Calculated properties

[MACE-MPA-0 (machine-learned potential)] Fe1 Ni1 in C2/c, monoclinic: energy relative to the Pmmn order = -4.194 meV/atom
[PET-OMat-S (machine-learned potential)] In1 Pt1 Sn1 in I-4m2, tetragonal: energy relative to the Pmmn order = -9.522 meV/atom